Simulation summary

Within r2SCAN+rVV10, BiLa3AsO in P2_1/m (remark: metallic, and in good metals electrons carry most of the heat) is found to have a Pugh ratio (K/G) of 1.66, a longitudinal acoustic velocity of 3.86 km s⁻¹, a speed of sound (transverse waves) of 2.23 km s⁻¹, an average speed of sound of 2.47 km s⁻¹, a Debye temp. of 236 K and a theoretical minimum κL of 0.47 W/mK.